Q: What does PBE0-D3(BJ) on r²SCAN+rVV10 geometries give for the reaction Al-N + H2 → Al-H + H-N of one molecule with one Al-N bond in glassy AlN (for the bond with the lowest-energy transition state found) (remark: barely checked against measurements; a learned potential made the glass; probably about 0.2 eV too low, to judge by coupled cluster on molecules; the search is unsure in glasses with a metal; the molecule may have easier ways to react)?
A: The reaction barrier measured from the molecule's most stable state beside the bond is 0.34 eV.

Q: What does RPBE//r²SCAN+rVV10 give for the reaction O-H* + VOCl3 → O-VOCl2* + HCl (first ligand exchange) on α-cristobalite SiO2(101) with 4.9 single silanols per nm² (1.63 nm² cell) (remark: r2SCAN+rVV10 missed its lab check on barriers)?
A: The Ea (relative to the adsorbed state) is 0.46 eV, the transition state energy with respect to the isolated reactants is 0.89 eV, the reverse activation barrier measured from the adsorbed final state is 0.75 eV and the Ea,overall incl. desorption (largest energy increase from any state to a later one) is 0.89 eV.